Computed values

A cobalt dopant on an yttrium site (Co_Y) in cubic Y2O3 [#206] (charge +2, spin 3, on the Y site with 6 O at a mean 2.28 Å, about C1 symmetry, nucleus: Y with 6 O at 2.20 to 2.45 Å, 3.81 Å from the atom with the most spin) was studied in DD-PBE0 on HSE06 geometries (remark: hardly checked against measurements for such a metal; a lower, rearranged state exists; the isotropic part lacks core polarization), where its A_iso(⁸⁹Y) equals 1.14 MHz and its anisotropic ⁸⁹Y hyperfine parameter b (A∥ = a + 2b) equals -0.19 MHz.